Relaxed structures from a DFT study of interstitial Ti in GaAlAs2 (P-4m2)

They can include metastable forms and reference structures, such as a clean host or a free molecule. Learned potentials proposed many of the starting structures, and made any amorphous part.

A periodic cell (Al12As24Ga12Ti, charge +3, net moment 1 μB), relaxed in DD-RSH-CAM:
49
Lattice="-4.0142 -8.0284 -5.6691 4.0142 -8.0284 5.6691 -8.0284 4.0142 5.6691" pbc="T T T"
Ti -4.015 -8.056 -2.877
Al -6.122 -5.948 -2.861
As -2.02 -12.103 -1.427
As -1.967 -8.053 -1.398
As -6.057 -8.045 -1.413
As -6.035 -4.014 -1.428
As -2.028 -4.004 -1.425
Ga -4.035 -4.052 -0.011
Ga -8.041 -4.02 -0.012
Ga -4.002 -8.061 0.126
As -0.003 -14.007 1.41
As -4.017 -10.088 1.446
As -0.008 -10.057 1.444
As -7.987 -6.021 1.405
As -4.014 -6.023 1.431
As -0.003 -6.042 1.445
As 0.002 -2.081 1.404
As -8.001 -2.024 1.395
As -4.044 -2.034 1.381
Al -6.033 -10.052 2.823
Al -2.016 -10.041 2.843
Al -9.94 -6.133 2.823
Al -6.005 -6.06 2.843
Al -2.017 -6.057 2.838
Al -2.112 -2.122 2.82
Al -6.018 -2.037 2.82
Al -9.948 -1.941 2.812
As -6.002 -12.06 4.213
As -5.986 -8.066 4.228
As 1.974 -8.052 4.211
As -2.004 -8.048 4.231
As -2.011 -4.062 4.242
As -5.997 -4.04 4.204
As -6.007 -0.005 4.187
Ga -0.012 -8.05 5.65
Ga -8.006 -7.915 5.561
Ga -8.012 -0.159 5.559
Ga -3.993 -8.034 5.661
Ga -4.019 -4.054 5.658
Ga -7.895 -4.035 5.717
Ga -0.014 -4.02 5.659
Ga -4.121 -0.023 5.728
As -0.033 -6.04 7.05
As -4.014 -6.044 7.077
As -3.996 -2.048 7.066
Al -5.997 -6.037 8.476
Al -2.022 -6.022 8.47
Al -5.987 -2.039 8.474
Ga -4.02 -4.028 11.192

A periodic cell (Al12As24Ga12Ti, charge +2, net moment 2 μB), relaxed in DD-RSH-CAM with forces of up to 0.11 eV/Å left:
49
Lattice="-4.0142 -8.0284 -5.6691 4.0142 -8.0284 5.6691 -8.0284 4.0142 5.6691" pbc="T T T"
Al -6.009 -6.108 -2.869
Al -2.015 -10.209 -2.707
Al -1.979 -5.893 -2.718
As -5.86 -4.042 -1.567
As -2.006 -8.045 -1.461
As -2.001 -12.177 -1.357
As -6.031 -8.054 -1.418
As -1.972 -3.924 -1.367
Ga -7.771 -4.034 -0.149
Ga -4.034 -8.058 -0.008
Ga -3.987 -4.033 0.037
Ti -10.02 -4.038 1.339
As 0.046 -14.1 1.416
As -4.016 -10.061 1.418
As -0.001 -10.047 1.376
As -4.017 -6.056 1.408
As -0.025 -6.054 1.404
As -8.052 -6.024 1.408
As -8.034 -2.045 1.391
As -4.013 -2.026 1.434
As 0.016 -2.007 1.43
Al -6.011 -10.046 2.838
Al -1.995 -10.011 2.784
Al -6.018 -6.019 2.821
Al -2.02 -6.046 2.829
Al -6.018 -2.05 2.834
Al -2.014 -2.017 2.852
As 1.859 -8.046 4.143
As -6.021 -8.035 4.207
As -2.03 -8.049 4.231
As -5.991 -4.037 4.228
As -2.003 -4.038 4.217
As -6.019 -0.036 4.222
As -6.006 -12.069 4.272
Ga 3.788 -8.065 5.539
Ga -4.034 -8.027 5.644
Ga -7.988 -4.028 5.632
Ga -7.978 -8.053 5.662
Ga -0.066 -8.05 5.692
Ga -3.989 -4.037 5.66
Ga -0.036 -4.039 5.682
Ga -7.971 -0.026 5.683
Ga -4.035 -0.036 5.66
As -3.986 -6.04 7.09
As 0 -6.038 7.096
As -3.992 -2.033 7.088
Al -6.019 -6.04 8.434
Al -6.024 -2.022 8.435
Al -1.995 -6.059 8.515

A periodic cell (Al12As24Ga12Ti, charge +1, net moment 3 μB), relaxed in DD-RSH-CAM:
49
Lattice="-4.0142 -8.0284 -5.6691 4.0142 -8.0284 5.6691 -8.0284 4.0142 5.6691" pbc="T T T"
Al -6.006 -6.088 -2.862
Al -1.996 -10.196 -2.73
Al -1.98 -5.9 -2.736
As -1.995 -8.043 -1.467
As -5.911 -4.041 -1.518
As -2 -12.158 -1.36
As -6.025 -8.052 -1.427
As -1.981 -3.941 -1.361
Ga -7.869 -4.039 -0.138
Ga -4.011 -8.057 -0.025
Ga -3.997 -4.031 0.042
As 0.041 -14.079 1.436
As -4.011 -10.052 1.414
As 0.002 -10.047 1.387
As -4.015 -6.06 1.412
As -8.046 -6.049 1.421
As -0.011 -6.05 1.408
Ti -10.025 -4.035 1.352
As -8.036 -2.024 1.408
As -4.013 -2.025 1.445
As 0.023 -2.017 1.443
Al -6.018 -10.046 2.817
Al -1.996 -10.025 2.798
Al -6.023 -6.03 2.818
Al -2.011 -6.045 2.825
Al -6.03 -2.041 2.833
Al -1.997 -2.02 2.846
As -6.023 -12.068 4.199
As -6.025 -8.044 4.205
As -2.018 -8.048 4.23
As 1.904 -8.05 4.166
As -6.003 -4.039 4.223
As -2.006 -4.039 4.222
As -6.021 -0.029 4.22
Ga 3.869 -8.054 5.543
Ga -4.035 -8.047 5.639
Ga -8.003 -4.027 5.635
Ga -7.983 -8.061 5.673
Ga -0.042 -8.058 5.683
Ga -4.002 -4.042 5.658
Ga -0.029 -4.04 5.683
Ga -7.976 -0.011 5.691
Ga -4.029 -0.023 5.65
As -3.999 -6.054 7.074
As 0.002 -6.048 7.091
As -4.001 -2.028 7.07
Al -6.016 -6.046 8.45
Al -2.003 -6.061 8.493
Al -6.017 -2.023 8.451

A periodic cell (Al12As24Ga12Ti), relaxed in DD-RSH-CAM:
49
Lattice="-4.0142 -8.0284 -5.6691 4.0142 -8.0284 5.6691 -8.0284 4.0142 5.6691" pbc="T T T"
Al -5.999 -6.051 -2.85
Al -2.001 -10.267 -2.743
Al -1.958 -5.77 -2.74
As -1.973 -8.008 -1.584
As -5.956 -4.02 -1.467
As -6.038 -8.027 -1.428
As -1.988 -12.151 -1.279
As -1.987 -3.895 -1.272
Ga -3.973 -8.041 -0.087
Ga -7.959 -3.991 -0.124
Ga -4.026 -4.004 0.082
Ti -10.025 -4.016 1.326
As -3.998 -10.004 1.4
As 0.005 -10.009 1.403
As -8.094 -6.074 1.447
As -4.015 -6.064 1.405
As 0.003 -6.062 1.43
As -8.081 -1.939 1.446
As 0.084 -14.04 1.497
As 0.037 -2.054 1.525
As -4.037 -1.996 1.477
Al -6.016 -10.005 2.781
Al -2.001 -10.017 2.816
Al -6.044 -6.019 2.794
Al -2.013 -6.03 2.829
Al -6.068 -2 2.845
Al -2.007 -2.012 2.865
As -6.053 -12.019 4.1
As -6.035 -8.019 4.196
As -2.02 -8.031 4.24
As 1.959 -8.036 4.225
As -6.002 -4.024 4.209
As -2.012 -4.028 4.243
As -6.042 0.007 4.229
Ga 3.944 -8.076 5.603
Ga -4.056 -8.022 5.638
Ga -8.019 -4.008 5.609
Ga -7.948 -8.047 5.727
Ga -0.028 -8.045 5.687
Ga -4.013 -4.027 5.674
Ga -0.036 -4.029 5.721
Ga -4.053 -0.002 5.654
Ga -7.96 0.001 5.753
As -4.024 -6.04 7.074
As -0.003 -6.049 7.11
As -4.021 -2.004 7.063
Al -6.016 -6.027 8.492
Al -2.025 -6.034 8.486
Al -6.004 -2.005 8.501

A periodic cell (Al12As24Ga12Ti, net moment 2 μB), relaxed in DD-RSH-CAM:
49
Lattice="-4.0142 -8.0284 -5.6691 4.0142 -8.0284 5.6691 -8.0284 4.0142 5.6691" pbc="T T T"
Al -6.006 -6.064 -2.846
Al -1.991 -10.184 -2.715
Al -1.968 -5.868 -2.732
As -1.991 -8.021 -1.48
As -5.935 -4.023 -1.497
As -6.044 -8.027 -1.413
As -2.005 -12.134 -1.334
As -1.993 -3.931 -1.328
Ga -7.927 -4.003 -0.157
Ga -4.004 -8.038 -0.036
Ga -4.014 -4.008 0.071
As -4.005 -10.021 1.417
As 0.004 -10.028 1.401
As -4.028 -6.047 1.429
As -0.008 -6.028 1.423
Ti -10.005 -4.014 1.353
As -8.047 -1.965 1.449
As 0.042 -14.06 1.473
As -8.065 -6.049 1.459
As -4.027 -1.994 1.467
As 0.02 -1.994 1.498
Al -6.018 -10.012 2.795
Al -1.995 -10.015 2.808
Al -6.04 -6.022 2.83
Al -2.011 -6.019 2.831
Al -6.046 -1.996 2.858
Al -2.004 -2 2.867
As -6.057 -12.038 4.119
As -6.032 -8.033 4.215
As -2.018 -8.029 4.231
As 1.938 -8.04 4.183
As -6.004 -4.017 4.225
As -2.008 -4.019 4.24
As -6.03 0.01 4.241
Ga 3.922 -8.043 5.549
Ga -4.039 -8.039 5.643
Ga -8.01 -4.008 5.638
Ga -7.982 -8.056 5.702
Ga -0.029 -8.042 5.68
Ga -4.005 -4.023 5.678
Ga -0.027 -4.03 5.712
Ga -7.981 0.027 5.726
Ga -4.041 0.011 5.674
As 0.001 -6.053 7.107
As -4.016 -6.044 7.072
As -4.016 -2.004 7.076
Al -6.015 -6.045 8.47
Al -2.016 -6.048 8.479
Al -6.016 -2.001 8.477

A periodic cell (Al12As24Ga12Ti, charge -1, net moment 1 μB), relaxed in DD-RSH-CAM:
49
Lattice="-4.0142 -8.0284 -5.6691 4.0142 -8.0284 5.6691 -8.0284 4.0142 5.6691" pbc="T T T"
Al -5.993 -6.048 -2.852
Al -2.006 -10.213 -2.732
Al -1.98 -5.838 -2.738
As -1.972 -8.015 -1.529
As -5.927 -4.016 -1.485
As -6.031 -8.029 -1.43
As -1.998 -12.133 -1.305
As -1.977 -3.926 -1.3
Ga -3.977 -8.037 -0.062
Ga -7.924 -3.996 -0.135
Ga -4.038 -12.056 0.062
Ga -4.003 -4.006 0.08
Ti -10.026 -4.015 1.313
As -4.011 -10.003 1.413
As 0.006 -10.008 1.4
As -4.032 -6.059 1.419
As -0.007 -6.051 1.426
As -8.077 -1.951 1.446
As 0.06 -14.023 1.481
As -8.091 -6.065 1.451
As -4.036 -1.993 1.472
As 0.024 -2.043 1.509
Al -6.024 -10.02 2.795
Al -1.999 -10.015 2.809
Al -6.057 -6.023 2.816
Al -2.017 -6.022 2.832
Al -6.07 -1.996 2.85
Al -2 -2.018 2.864
As -6.038 -12.033 4.1
As -6.038 -8.03 4.205
As -2.023 -8.03 4.235
As 1.944 -8.037 4.187
As -6.001 -4.018 4.216
As -6.034 0.01 4.233
As -2.011 -4.027 4.256
Ga 3.928 -8.055 5.578
Ga -4.054 -8.039 5.646
Ga -8.008 -4.004 5.633
Ga -7.97 -8.043 5.722
Ga -0.021 -8.047 5.677
Ga -4.012 -4.028 5.693
Ga -4.042 0.014 5.661
Ga -7.963 0.01 5.751
As -4.021 -6.053 7.073
As 0.001 -6.061 7.106
As -4.02 -1.993 7.062
Al -6.015 -6.046 8.483
Al -2.017 -6.037 8.484
Al -6.011 -1.992 8.487

A periodic cell (Al12As24Ga12Ti, charge -2), relaxed in DD-RSH-CAM:
49
Lattice="-4.0142 -8.0284 -5.6691 4.0142 -8.0284 5.6691 -8.0284 4.0142 5.6691" pbc="T T T"
Al -5.98 -6.045 -2.851
Al -2.008 -5.894 -2.762
Al -2.041 -10.149 -2.745
As -1.988 -8.008 -1.481
As -5.941 -4.024 -1.464
As -6.028 -8.043 -1.446
As -2.005 -12.093 -1.334
As -1.963 -3.969 -1.327
Ga -3.987 -8.035 -0.055
Ga -7.926 -3.987 -0.087
Ga -4.025 -12.058 0.062
Ga 0.039 -12.042 0.054
Ga -3.983 -4.02 0.065
Ti -10.027 -4.009 1.321
As -4.025 -10.004 1.424
As 0.012 -10 1.421
As -4.053 -6.057 1.438
As 0.005 -6.046 1.425
As -8.087 -1.923 1.433
As 0.044 -13.999 1.47
As -8.123 -6.09 1.459
As -4.033 -2.008 1.471
As 0.013 -2.04 1.474
Al -6.029 -10.041 2.822
Al -2.005 -10.024 2.819
Al -6.096 -6.03 2.822
Al -2.014 -6.018 2.821
Al -6.085 -1.99 2.835
Al -1.978 -2.031 2.849
As -6.005 -12.056 4.119
As -6.046 -8.035 4.214
As -2.009 -8.022 4.23
As 1.976 -8.034 4.185
As -6.007 -4.014 4.214
As -6.028 0.007 4.227
As -2.01 -4.029 4.258
Ga -4.048 -8.033 5.639
Ga -8.018 -4.005 5.64
Ga 0.002 -8.059 5.668
Ga -4.013 -4.024 5.692
Ga -7.96 0.013 5.745
Ga -4.034 0.019 5.657
As -4.017 -6.05 7.07
As 0.007 -6.076 7.102
As -4.012 -1.989 7.064
Al -6.003 -6.062 8.496
Al -2.007 -6.037 8.479
Al -6.003 -1.974 8.486
Ga -4.056 -4.02 11.242

A periodic cell (Al12As24Ga12Ti, charge -2, net moment 2 μB), relaxed in DD-RSH-CAM:
49
Lattice="-4.0142 -8.0284 -5.6691 4.0142 -8.0284 5.6691 -8.0284 4.0142 5.6691" pbc="T T T"
Al -5.993 -6.064 -2.846
Al -2.021 -10.197 -2.712
Al -1.988 -5.854 -2.726
As -1.963 -8.012 -1.527
As -5.927 -4.018 -1.498
As -6.015 -8.032 -1.413
As -2.018 -12.141 -1.318
As -1.992 -3.92 -1.317
Ga -7.899 -3.992 -0.112
Ga -3.949 -8.034 -0.032
Ga -4.015 -4 0.086
Ti -10.023 -4.016 1.316
As -4.011 -10.019 1.395
As -0.001 -10.032 1.392
As -4.038 -6.038 1.418
As -0.016 -6.023 1.412
As -8.072 -1.953 1.449
As 0.052 -14.036 1.466
As -8.095 -6.065 1.456
As -4.035 -1.996 1.467
As 0.014 -2.025 1.501
Al -6.015 -10.031 2.792
Al -2.006 -10.015 2.805
Al -6.058 -6.007 2.822
Al -2.02 -6.018 2.829
Al -6.061 -2.005 2.854
Al -2.002 -2.012 2.872
As -6.02 -12.035 4.111
As -6.03 -8.033 4.198
As -2.009 -8.029 4.226
As 1.95 -8.038 4.169
As -6.008 -4.015 4.23
As -2.019 -4.027 4.247
As -6.026 0.012 4.231
Ga 3.928 -8.056 5.568
Ga -4.039 -8.044 5.644
Ga -7.98 -8.054 5.706
Ga -0.003 -8.048 5.686
Ga -8.014 -4.003 5.659
Ga -4.012 -4.027 5.702
Ga -0.044 -4.04 5.737
Ga -7.973 0.031 5.735
Ga -4.03 0.015 5.669
As -4.021 -6.053 7.07
As 0.004 -6.063 7.102
As -4.023 -1.997 7.068
Al -6.022 -6.045 8.475
Al -2.012 -6.032 8.482
Al -6.025 -1.994 8.482

A periodic cell (Al12As24Ga12Ti, net moment 2 μB), relaxed in DD-RSH-CAM with forces of up to 0.11 eV/Å left:
49
Lattice="-4.0142 -8.0284 -5.6691 4.0142 -8.0284 5.6691 -8.0284 4.0142 5.6691" pbc="T T T"
As -4.123 -6.311 -4.038
Al -1.996 -10.061 -2.785
Al -6.121 -6.03 -2.76
Al -2.046 -6.066 -2.747
As -1.897 -12.053 -1.383
As -1.999 -8.061 -1.384
As -6.044 -8.044 -1.394
As -6.009 -3.982 -1.442
As -1.994 -4.016 -1.443
Ga -3.956 -12.055 -0.053
Ga -4.023 -8.025 0.021
Ga -0.007 -8.017 0.028
Ga -8.004 -4.054 -0.029
Ga 0.001 -4.08 0.017
Ga -3.986 -4.005 -0.015
Ga -0.112 -0.15 0.08
As -3.975 -10.075 1.373
As -0.016 -9.982 1.441
As -8.068 -6.015 1.412
As -4.008 -5.988 1.409
As -8.035 -2.019 1.433
As -4.021 -2.013 1.428
As 0.027 -6.048 1.462
As 0.017 -2.113 1.465
Al -5.985 -10.01 2.703
Al 1.986 -10.054 2.815
Al -2.015 -10.008 2.822
Al -2.007 -6.023 2.829
Al -6.038 -5.896 2.757
Al -2.01 -2.003 2.841
Al 2.03 -6.016 2.884
Al -6.002 -1.945 2.864
As -5.826 -7.941 3.953
As -6.067 -12.023 4.205
As 1.996 -8.061 4.235
As -1.96 -8.026 4.241
As -6.039 -3.958 4.24
As -1.992 -4.019 4.225
As -6.028 0.056 4.252
Ga -3.977 -7.943 5.592
Ga -4.002 -3.997 5.639
Ti -6.189 -9.868 5.703
Ga 0.019 -8.034 5.691
Ga -4.019 -0.012 5.694
Ga -7.884 -7.995 5.752
As -4.041 -5.993 7.075
As -0.017 -6.004 7.081
As -4.043 -2.022 7.091
Al -2.031 -6.017 8.457

A periodic cell (Al12As24Ga12Ti, net moment 4 μB), relaxed in DD-RSH-CAM:
49
Lattice="-4.0142 -8.0284 -5.6691 4.0142 -8.0284 5.6691 -8.0284 4.0142 5.6691" pbc="T T T"
Al -2.001 -10.025 -2.813
Al -6.122 -6.034 -2.772
Al -2.036 -5.995 -2.761
As -1.975 -12.044 -1.423
As -6.034 -8.044 -1.403
As -2.009 -8.023 -1.416
As -6.007 -4.003 -1.434
As -2.001 -3.989 -1.406
Ga -3.997 -12.037 -0.016
Ga -8.03 -8.041 0.026
Ga -4.013 -8.027 0.008
Ga -0.002 -8.022 0.008
Ga -8.006 -4.024 -0.044
Ga -4.005 -4.005 0.01
Ga 0.004 -4.014 0.024
Ga -0.031 -0.034 0.015
Ga -0.008 -12.031 0.058
As -3.988 -10.041 1.409
As 0.014 -10.018 1.437
As -8.06 -6.01 1.407
As -4.01 -6.014 1.425
As 0.016 -6.024 1.438
As -4.017 -2.006 1.431
As 0.011 -2.009 1.446
As -8.019 -1.977 1.472
As -0.111 -14.081 1.558
Al -5.975 -10.063 2.798
Al -1.999 -10.039 2.824
Al -6.045 -5.958 2.771
Al -1.999 -6.014 2.829
Al -2.005 -2.001 2.837
Al -5.988 -2.014 2.877
As -6.021 -12.144 4.144
As -5.995 -7.958 4.142
As -1.965 -8.032 4.21
As 2.011 -8.038 4.228
As -6.019 -4.024 4.25
As -1.999 -4.012 4.23
As -6.026 -0.01 4.258
Ga -3.96 -7.973 5.605
Ti -6.087 -10.03 5.654
Ga 0.024 -8.038 5.666
Ga -3.993 -4.003 5.668
As -4.025 -6.02 7.074
As -0.019 -6.022 7.067
As -4.004 -2.014 7.11
Al -2.021 -6.101 8.454
Al -6.012 -6.029 8.503
Al -6.002 -2.006 8.518
